Calculated properties

hexagonal Al₂Pd₄YCa (space group P6̄m2) by r2SCAN => 11 component of the elastic stiffness tensor in Voigt notation 150 GPa, 12 component of the elastic stiffness tensor in Voigt notation 85.1 GPa, 13 component of the elastic stiffness tensor in Voigt notation 53.2 GPa, 33 component of the elastic stiffness tensor in Voigt notation 98.8 GPa, 44 component of the elastic stiffness tensor in Voigt notation 34.2 GPa
monoclinic V₃MgO₉ (space group C2/c) by r2SCAN => 46 component of the elastic stiffness tensor in Voigt notation 0.8 GPa
α-GeSe by r²SCAN+rVV10 => 44 component of the elastic stiffness tensor in Voigt notation 39.5 GPa, 55 component of the elastic stiffness tensor in Voigt notation 17.2 GPa, 66 component of the elastic stiffness tensor in Voigt notation 16.6 GPa
hexagonal AlNi₃Zr₂ (space group P6₃/mmc) by r2SCAN => 11 component of the elastic stiffness tensor in Voigt notation 291 GPa, 12 component of the elastic stiffness tensor in Voigt notation 81.4 GPa, 13 component of the elastic stiffness tensor in Voigt notation 99.9 GPa, 33 component of the elastic stiffness tensor in Voigt notation 287 GPa, 44 component of the elastic stiffness tensor in Voigt notation 47.8 GPa